DFT results

We ran DFT-r2SCAN on Rb2NaAgTi2O6 (C2, #5) (+4.5% [001]/[010] shear strain) (remark: doubtful: the differences between the cells may be largely numerical noise or rounding) and found that its electron effective mass is 1.04 m_0. We ran DFT-PBEsol on a sheet of MoSe2 (+3% biaxial strain in its plane) and found that its strain energy is 22.60 meV/atom and its mean normal membrane stress (tension positive) is 3.844 N/m. When MgSnGe2N4 (Cm) is calculated with DFT (LDA) (remark: doubtful), the directional harmonic mean hole mass ⟨1/mh*⟩⁻¹ is 0.779 m_0. When Rb2CuSbCl6 (P-3m1, #164) is calculated with PET-OMat-S (machine-learned potential), the formation enthalpy is -1.37 eV per atom.